Crystal; Space group; Method; Result
CaIrF6; Fm-3m; DFT (r2SCAN); electron effective mass 4.80 mₑ
hexagonal Y₃IrGa₃Si₂; P6̄2m; DFT (r2SCAN); "450 nm reflectance 52 %; 550 nm reflectance 48 %; 633 nm reflectance 55 %; 650 nm reflectance 55 %"
GdTaO4; I41/a; DFT (r2SCAN); energy separation to the next valence band of the same spin 0.00 eV
monoclinic Ag₂TiV₂Se₆; C2/m; DFT (r2SCAN); DOS at the Fermi level 0.19 per eV per atom
rhombohedral LaZr₂Fe₉; R3̄m; DFT (r2SCAN); V/N 15 Å³/atom
triclinic C₁₂H₁₁ClN₄O; P1̄; r2SCAN+rVV10; "E_above_hull 256 meV/atom; crystal binding energy relative to isolated atoms 4.98 eV/atom; mass per unit volume 1.55 g/cm^3"
triclinic Sr₄Bi₃F₁₇; P1; DFT (r2SCAN); enthalpy of formation -3.4 eV/atom
Am(SO4)2·4H2O; Fddd; r2SCAN+rVV10; magnetic moment 0.2 μB/atom
Ti3CrC2As2; P3m1; DFT (r2SCAN); DOS at the Fermi level 0.42 per eV per atom
BiMnRhO6; P42nm; r2SCAN+U; "mean Bader charge on bismuth atoms 2.55 e; mean Bader charge on manganese atoms 1.99 e; mean Bader charge on rhodium atoms 1.62 e; mean Bader charge on oxygen atoms -1.03 e"
Ta4Nb4W; I4/mmm; DFT (r2SCAN); "wavelength of the dip in reflectivity 570 nm; reflectivity at the dip wavelength 48 %"
hexagonal Sc₃RhZn₃Ge₂; P6̄2m; DFT (r2SCAN); "3d-projected local density of states at the Fermi level per eV per scandium atom 0.68; 4d-projected local density of states at the Fermi level per eV per rhodium atom 0.39; 3d-projected local density of states at the Fermi level per eV per zinc atom 0.016; 4s-projected local density of states at the Fermi level per eV per germanium atom 0.008; 4p-projected local density of states at the Fermi level per eV per germanium atom 0.25"
trigonal Ba₃BiZr₂O₉; P3̄m1; DFT (r2SCAN); "single-crystal elastic constant C11 253 GPa; single-crystal elastic constant C12 86.4 GPa; single-crystal elastic constant C13 96.0 GPa; single-crystal elastic constant C33 242 GPa; single-crystal elastic constant C44 93.0 GPa; single-crystal elastic constant C14 -14.4 GPa"
hexagonal LiErGe; P6̄2m; DFT (r2SCAN); "volume-normalized absorption cross section of a small nanosphere in water (400–700 nm) 11 μm²/μm³; volume-normalized absorption cross section of a small nanosphere in water (700–1350 nm) 3.1 μm²/μm³"
orthorhombic RbCaScF₆; Imma; DFT (r2SCAN); "E_above_hull 73 meV/atom; crystal binding energy relative to isolated atoms 5.29 eV/atom; mass per unit volume 2.77 g/cm^3"
tetragonal Y₃ZrPd₁₂; P4/mmm; DFT (r2SCAN); "ε2 at 0.5 eV excluding the intraband (Drude) term 15; ε2 at 0.75 eV excluding the intraband (Drude) term 4.0; ε2 at 1 eV excluding the intraband (Drude) term 4.6; ε2 at 1.25 eV excluding the intraband (Drude) term 7.5; ε2 at 1.5 eV excluding the intraband (Drude) term 5.8; ε2 at 2 eV excluding the intraband (Drude) term 25"
hexagonal YNiPtGa; P6₃mc; DFT (r2SCAN); "450 nm reflectance 46 %; 550 nm reflectance 56 %; 633 nm reflectance 59 %; 650 nm reflectance 61 %"
monoclinic Ba₂CdPuO₆; P2₁/c; DFT (r2SCAN); enthalpy of formation -2.7 eV/atom
triclinic LiW₆CCl₁₈; P1; r2SCAN+U; "single-crystal elastic constant C45 -0.3 GPa; single-crystal elastic constant C46 -0.4 GPa; single-crystal elastic constant C56 0.0 GPa"
BiF3; Imm2; DFT (r2SCAN); non-SOC r2SCAN band gap 5.57 eV
orthorhombic Hf₃NbGa₂; Cmmm; DFT (r2SCAN); "ε2 at 3 eV excluding the intraband (Drude) term 16; ε2 at 5 eV excluding the intraband (Drude) term 11"
monoclinic Tl₂AgCrCl₆; C2/m; r2SCAN+U+rVV10; "dNN(Cr–Cl) 2.36 Å; dNN(Ag–Cl) 2.62 Å; dNN(Tl–Cl) 3.21 Å"
Ba6PdAg5; Cmmm; DFT (r2SCAN); "5d-projected local density of states at the Fermi level per eV per barium atom 1.11; 4d-projected local density of states at the Fermi level per eV per palladium atom 0.12; 4d-projected local density of states at the Fermi level per eV per silver atom 0.031"
La7Ir5; C2/m; DFT (r2SCAN); resistivity × MFP, worst axis 28.7 ×10⁻¹⁶ Ω m²
monoclinic LaMnOSe₂; C2/m; DFT (r2SCAN); "modulus of the oxygen nuclear quadrupole coupling e²Qq/h 2.56 MHz; highest-frequency O NQR line 0.765 MHz"
triclinic C₁₄H₂₂Cu₃O₁₆S₂; P1̄; r2SCAN+rVV10; maximum sphere-projected spin moment 0.70 μB
orthorhombic Na₃Li₂AlSi₂O₈; Cmce; hybrid DFT (HSE06); "computed smallest valence-to-conduction band separation at the same k-point 5.98 eV; computed E_gap with SO coupling 5.98 eV"
orthorhombic KLiPuS₃; Cmcm; DFT (r2SCAN); "effective mass of electrons along the crystallographic c axis 2.8 mₑ; a-axis electron effective mass 8.4 mₑ"
tetragonal Ba₂SbO₄; I4/mmm; DFT (r2SCAN); "5d-projected local density of states at the Fermi level per eV per barium atom 0.015; 5s-projected local density of states at the Fermi level per eV per antimony atom 0.21; 5p-projected local density of states at the Fermi level per eV per antimony atom 0.062; 2p-projected local density of states at the Fermi level per eV per oxygen atom 0.071"
cubic MnNiPtGa; F4̄3m; DFT (r2SCAN); enthalpy of formation -0.5 eV/atom
In2Sn2Se5; C2/m; hybrid DFT (HSE06); "computed smallest valence-to-conduction band separation at the same k-point 0.65 eV; computed E_gap with SO coupling 0.52 eV; computed direct band gap with SOC 0.64 eV"
TmAu; Cmcm; DFT (r2SCAN); density of states at the Fermi energy including spin-orbit interaction 0.65 per eV per atom